Within r2SCAN+rVV10, rhombohedral HCl in R3, rhombohedral is found to have a crystal density of 1.52 g cm⁻³, a formation energy ΔE<sub>cp</sub> relative to the most competing phases of 26 meV per atom and an atomisation energy per atom of 2.43 eV/atom. Experiment gives HCl (β, Fm-3m) a density of 1.47 g/cm³ (107 K).

Within r2SCAN+D4, monoclinic HfSe<sub>2</sub>S in P2<sub>1</sub>/m, monoclinic is found to have a crystal density of 6.78 g cm⁻³ and a formation energy ΔE<sub>cp</sub> relative to the most competing phases of -3 meV per atom.

tetragonal SrAg<sub>2</sub>Sn<sub>2</sub> in I4/mmm, tetragonal was studied in r2SCAN+rVV10, where its crystal density equals 7.13 g cm⁻³, its formation energy ΔE<sub>cp</sub> relative to the most competing phases equals -9 meV per atom, its atomisation energy per atom equals 3.44 eV/atom and its total DOS at the Fermi energy equals 0.31 per eV per atom.

orthorhombic Sr<sub>5</sub>LaAlSi<sub>5</sub> in Amm2, orthorhombic was studied in r2SCAN, where its crystal density equals 3.66 g cm⁻³, its formation energy ΔE<sub>cp</sub> relative to the most competing phases equals 35 meV per atom, its atomisation energy per atom equals 3.86 eV/atom and its total DOS at the Fermi energy equals 0.28 per eV per atom.

Within r2SCAN, hexagonal Mg<sub>5</sub>CuHg<sub>3</sub> in P6<sub>3</sub>/mcm, hexagonal is found to have a crystal density of 7.41 g cm⁻³, a formation energy ΔE<sub>cp</sub> relative to the most competing phases of 49 meV per atom, an atomisation energy per atom of 1.70 eV/atom and a total DOS at the Fermi energy of 0.31 per eV per atom.

Zr4PSBr4 in Pm was studied in vdW-DF3-opt2, where its crystal density equals 5.42 g cm⁻³ and its total DOS at the Fermi energy equals 0.285 per eV per atom.

rhombohedral ZnAl<sub>3</sub>ZrN<sub>5</sub> in R3m, rhombohedral was studied in r2SCAN+rVV10, where its crystal density equals 4.59 g cm⁻³, its formation energy ΔE<sub>cp</sub> relative to the most competing phases equals 32 meV per atom and its atomisation energy per atom equals 5.73 eV/atom.

Within r2SCAN+rVV10, monoclinic TeCl in C2/m, monoclinic is found to have a crystal density of 4.61 g cm⁻³, a formation energy ΔE<sub>cp</sub> relative to the most competing phases of 28 meV per atom and an atomisation energy per atom of 2.40 eV/atom.

orthorhombic RbSm<sub>2</sub>CuSe<sub>4</sub> in Cmcm, orthorhombic was studied in r2SCAN, where its crystal density equals 5.77 g cm⁻³ and its formation energy ΔE<sub>cp</sub> relative to the most competing phases equals -25 meV per atom.

hexagonal Li<sub>4</sub>O(O<sub>2</sub>) in P-6m2, hexagonal was studied in r2SCAN, where its crystal density equals 2.26 g cm⁻³ and its atomisation energy per atom equals 3.74 eV/atom.

Within r2SCAN, trigonal LiSrLuN<sub>2</sub> in P3m1, trigonal is found to have a crystal density of 6.47 g cm⁻³, a formation energy ΔE<sub>cp</sub> relative to the most competing phases of 33 meV per atom and an atomisation energy per atom of 4.62 eV/atom.

hexagonal PrBr in P6<sub>3</sub>/mmc, hexagonal was studied in r2SCAN+rVV10, where its crystal density equals 6.47 g cm⁻³, its formation energy ΔE<sub>cp</sub> relative to the most competing phases equals 98 meV per atom and its total DOS at the Fermi energy equals 0.39 per eV per atom.